{"formula": "Ag3Cu7", "sg": "Pmmm", "case": "(110) surface, 8.1 Å film", "xc": "PBEsol", "remark": "doubtful: the cells may differ in a second way, such as a distortion that only some of them made, so their differences needn't come from the stated change", "electron work function [eV]": 4.73}
{"formula": "ScHf4N4(001) slab", "sg": "I4/m, no. 87", "case": "thickness t = 6.7 Å", "xc": "PBEsol", "electron work function [eV]": 2.52}
{"formula": "CoNi2Ga3(101) slab", "sg": "P4/mmm, no. 123", "case": "thickness t = 10.7 Å", "xc": "HSEsol", "electron work function [eV]": 4.33}
{"formula": "dihafnium nitride(10-10) slab", "sg": "P-3m1, no. 164", "case": "thickness t = 11.1 Å", "xc": "r²SCAN+SOC", "electron work function [eV]": 3.69}
{"formula": "CaHgSn(10-10) slab", "sg": "P63mc, no. 186", "case": "thickness t = 12.5 Å", "xc": "r²SCAN", "remark": "doubtful", "electron work function [eV]": 4.14}
{"formula": "AuNiSb(110) slab", "sg": "F-43m, no. 216", "case": "thickness t = 8.5 Å", "xc": "r²SCAN+rVV10", "electron work function [eV]": 4.84}
{"formula": "BaPdSn3(100) slab", "sg": "I4mm, no. 107", "case": "thickness t = 9.8 Å", "xc": "vdW-DF-cx", "electron work function [eV]": 3.48}
{"formula": "Pt7Sn3(100) slab", "sg": "C2/m, no. 12", "case": "thickness t = 15.2 Å", "xc": "PBEsol", "electron work function [eV]": 4.49}
{"formula": "Sc2Al3Ge2", "case": "(100) film, about 10 Å thick (on the ordered crystal's own axes)", "xc": "WC", "electron work function [eV]": 4.00}
{"formula": "LaZnGa3(001) slab", "sg": "P21/m, no. 11", "case": "thickness t = 5.7 Å", "xc": "PBEsol", "remark": "doubtful", "electron work function [eV]": 3.70}
{"formula": "Sc2AlN3", "case": "(100)-cut slab, thickness ≈ 11 Å, indexed as {211} in the underlying cubic cell, Ga substituted for the outermost Sc", "xc": "r²SCAN", "electron work function [eV]": 4.74}
{"formula": "AuSn3Sb(010) slab", "sg": "P21/c, no. 14", "case": "thickness t = 4.5 Å", "xc": "HSE06", "electron work function [eV]": 4.44}
{"formula": "Ti8Ir2Ga(110) slab", "sg": "C2/m, no. 12", "case": "thickness t = 8.2 Å", "xc": "r²SCAN-L", "electron work function [eV]": 3.41}
{"formula": "Pd2Se3", "case": "neutral palladium vacancy defect in a sheet, 20 atoms per supercell", "xc": "HSE06", "electron work function [eV]": 5.64}
{"formula": "CeGa2", "sg": "P6/mmm", "case": "(11-20) surface, 6.3 Å film", "xc": "HSE06", "remark": "doubtful", "electron work function [eV]": 3.98}
{"formula": "SrZn3(100) slab", "sg": "Pmmn, no. 59", "case": "thickness t = 8.6 Å", "xc": "PBEsol", "electron work function [eV]": 3.46}
{"formula": "BaSr2Ga2Si2", "sg": "Immm", "case": "(010) surface, 12.1 Å film", "xc": "HSE12s", "electron work function [eV]": 3.36}
{"formula": "Pt2Cu5(001) slab", "sg": "C2/c, no. 15", "case": "thickness t = 6.8 Å", "xc": "PBEsol", "electron work function [eV]": 4.84}
{"formula": "Mg2Sc2Ir4B(101) slab", "sg": "I4/mmm, no. 139", "case": "thickness t = 14.0 Å", "xc": "optB88-vdW", "electron work function [eV]": 4.29}
{"formula": "MoCoNi2(100) slab", "sg": "I4/mmm, no. 139", "case": "thickness t = 5.2 Å", "xc": "PBEsol", "electron work function [eV]": 4.73}
{"formula": "SnGeSe3", "sg": "P-31m, no. 162", "case": "ultrathin sheet, layer count 2", "xc": "rev-vdW-DF2", "electron work function [eV]": 5.33}
{"formula": "Ta2WC3", "sg": "I4/mmm", "case": "(001) surface, 6.6 Å film", "xc": "HSE06", "remark": "doubtful", "electron work function [eV]": 3.52}
{"formula": "MoPt2", "sg": "Immm", "case": "(100) surface, 6.9 Å film", "xc": "PBEsol", "electron work function [eV]": 4.96}
{"formula": "Mg2ZrRh(100) slab", "sg": "I4/mmm, no. 139", "case": "thickness t = 10.7 Å", "xc": "PBEsol", "electron work function [eV]": 3.73}